Computed values

formula; space group; system; method; remark; result
Ag3AsS4; Pmn21; Te substituting for S (site 1 of 3), 1 in 16; hybrid DFT (HSE06); -; substitution energy 0.5 eV
Ag2InGaSe2Te2; C2; -; mBEEF; -; "theoretical maximum gap around the Fermi energy 0.635 eV; theoretical HOMO-LUMO gap 0.635 eV"
Zn7SeTe6; R3m; neutral Se on the Te site (SeTe) (site 5 of 6), relative to the pure elements, supercell of 42 atoms; PET-OMat-S+D3(BJ) (machine-learned potential); -; formation energy -0.5 eV
NiAs-type MgTe; P6_3/mmc; vanadium on the Mg site, substituted fraction x = 1/36; DFT (r2SCAN); -; "cell spin magnetic moment 3 μB; maximum local spin moment 2.787 μB"
Ta5W2CN6; P3m1; O substituting for N (site 3 of 6), 4.17% O; hybrid DFT (HSE06); -; electronic density of states near the Fermi level (within about 0.4 eV) 0.234 states/eV per atom
Mg2Zn3Se4Te; R3m; (11-20) surface, 6.2 Å slab; HSEsol+SOC; -; ionisation energy 6.2 eV
Ca6AuZn5; Cmmm; (100) surface, 7.7 Å slab; BEEF-vdW; -; electron work function 3.3 eV
UCu5; F-43m; neutral Cu vacancy (VCu) (16-fold site), 24-site supercell; DFT (PBEsol); -; "avg. 1NN radial relaxation around the defect (+ outward, − inward) 0.003 Å; maximum host-atom displacement Δr_max 0.061 Å"
Ta3WSeTe7; Cm; -; MS-PBEl; doubtful: the cell's symmetry or starting geometry may have kept it from a lower structure; electronic density of states near the Fermi level (within about 0.4 eV) 0.585 states/eV per atom
BiAsS3; Pnma; (010) surface, 7.5 Å film; hybrid DFT (HSE06); doubtful: it includes the strain energy of another functional's geometry; surface energy γ 0.2 J/m^2
Sc3Ga2N5; Immm; (010) surface, 4.4 Å slab; r²SCAN+D3(BJ); -; ionisation energy 4.2 eV
Zn2Al3; P-3m1; Ni on the Al site (NiAl) (next to 6 Al and 6 Zn), substituted fraction x = 1/21; DFT (r2SCAN); -; "a-axis length 2.781 Å; lattice parameter c 11.34 Å; doped-site bond distance d_avg, averaged over the 12 nearest neighbours 2.700 Å; atomic volume change ΔΩ/Ω0 -1.690 %"